Simulation summary

According to mBEEF, CaAu₄Sb₂ in R3̄m, No. 166 has a calculated band gap of 0.00 eV.

At the DFT-r2SCAN level, Sr₂AuN in R3̄m, No. 166 (remark: doubtful) shows a mean electron mass of 0.24 electron masses.

According to DFT-HSE06, NaGaSTe in Cc has a lowest optical phonon at the zone centre (negative if imaginary) of 45.32 cm⁻¹.

According to DFT-r2SCAN, zinc-blende SiGe in F-43m has a mean lattice thermal conductivity at 300 K of 135.6 W/(m K) and a mean lattice thermal conductivity at 300 K with a single isotope of each element of 205.6 W/(m K).

At the SG4 level, Hg₄Se₃Te in R3m, No. 160 (+2.4% isotropic strain within the (112̄0) plane) shows a lowest optical phonon at the zone centre (negative if imaginary) of 18.56 cm⁻¹.

At the v2-sregTM level, AuInTe₄ in C2/m, No. 12 (+3% isotropic strain within the (001) plane) shows a density of states within about 0.2 eV of the Fermi level of 0.565 states/eV per atom.

At the DFT-r2SCAN level, Ti₂Ni₂Si in Immm, No. 71 shows an energy of formation of -0.59 eV per atom.

According to DFT (LDA), GeBi₂Se₄ in R3̄m, No. 166 (under an applied pressure of 0.5 GPa) (remark: without LO-TO splitting) has a top optical phonon of 188 cm⁻¹.

According to DFT-PBEsol, Rh2PdAuNi4Ge4 in I4mm (+1.6% biaxial strain in the (001) plane) (remark: without LO-TO splitting) has a top optical phonon of 307 cm⁻¹.

According to MACE-MPA-0 (machine-learned potential), CaYPd4Mg2 in P-6m2 has an energy of formation of -0.75 eV per atom.

At the DFT-r2SCAN level, KTlPdCl3Br in Pm shows a mean electron mass of 0.95 electron masses.

At the DFT-r2SCAN level, Al₂B₄N₃P₃ in C222, No. 21 (+1.5% strain applied along the [100] axis) shows a lowest optical phonon at the zone centre (negative if imaginary) of 184.0 cm⁻¹, a mean lattice thermal conductivity at 300 K of 28.70 W/(m K) and a mean lattice thermal conductivity at 300 K with a single isotope of each element of 28.95 W/(m K).

At the optB88-vdW level, IrPtGe₄ in P4/mmm, No. 123 shows a lowest optical phonon at the zone centre (negative if imaginary) of 78.46 cm⁻¹.

According to PET-OMat-S (machine-learned potential), RuZn₂Ga in P6₃/mmc, No. 194 has an energy of formation of -0.08 eV per atom.

According to rVV10, Pt2SSe2Te in P3m1 has an elastic constant C33 of 41.93 GPa, an elastic constant C44 of 12.32 GPa and a Poisson's ratio (Hill average) of 0.300.

According to r²SCAN+D3(BJ), Al₄TeS₃ in Cm, No. 8 (remark: doubtful) has a mean electron mass of 0.60 electron masses.

At the DFT-r2SCAN level, MgCdZnS₃ in P6₃mc, No. 186 shows a calculated smallest direct gap of 2.300 eV.

According to PET-OMAD-S (machine-learned potential), GeSi₂ in C2/m, No. 12 has a volume of 20.8 Å³ per atom.

According to HSE06+D3, hafnium molybdate in P3̄m1, No. 164 has a lattice constant a of 5.825 Å, a density of 4.610 g/cm³, a mean distance to the nearest neighbour of 1.769 Å, a shortest distance from Mo to its first shell of neighbours of 1.687 Å and a longest distance from Mo to its first shell of neighbours of 1.776 Å.

At the DFT-r2SCAN level, CdPb₂S₃ in Immm, No. 71 (-0.8% isotropic strain within the (001) plane) (remark: without LO-TO splitting) shows a top optical phonon of 236 cm⁻¹.

According to DFT-r2SCAN, Sr₂SnGaSi in Pm, No. 6 has a calculated band gap of 0.00 eV.

At the DFT-PBEsol level, CdZnS₂ in R3m, No. 160 (-0.8% strain applied along the [0001] axis) shows a volume of 21.8 Å³ per atom.

At the DFT-HSE06 level, AgYSn2 in P4/mmm (on the lattice of MgYSn2) (remark: without LO-TO splitting) shows a top optical phonon of 177 cm⁻¹.

According to DD-RSH-CAM, K₂RbYI₆ in R3, No. 146 has a calculated smallest direct gap of 6.338 eV.

At the PET-OMat-S (machine-learned potential) level, BaCdSn₂Se₄ in C2/m, No. 12 shows an energy of formation of -0.82 eV per atom.

At the MACE-MPA-0 (machine-learned potential) level, SrGaScS₄ in P4/nbm, No. 125 shows a volume of 25.7 Å³ per atom.

At the DFT-r2SCAN level, K₂NaBi in P6₃/mmc, No. 194 shows a lowest optical phonon at the zone centre (negative if imaginary) of 32.38 cm⁻¹.

According to DFT-r2SCAN, Be₂Zn₄S₂TeSe₃ in C2, No. 5 has a calculated band gap of 2.26 eV.

At the DFT-r2SCAN level, NbTa₇ in P4/mmm, No. 123 shows a density of states within about 0.2 eV of the Fermi level of 1.318 states/eV per atom.

At the MACE-MPA-0 (machine-learned potential) level, Ta5W3N8 in C2/m shows a volume of 10.6 Å³ per atom.

At the PET-MAD-S 1.6 (machine-learned potential) level, Lu₂SbTe in R3m, No. 160 shows a shear modulus (Hill average) of 38.54 GPa, a Young's modulus (Hill average) of 96.79 GPa, an elastic constant C11 of 105.7 GPa, an elastic constant C12 of 36.71 GPa, an elastic constant C13 of 48.58 GPa and an elastic constant C33 of 118.1 GPa.

At the Stillinger-Weber (force field) level, Cd7S5Te2 in R3m shows a lowest optical phonon at the zone centre (negative if imaginary) of 30.76 cm⁻¹.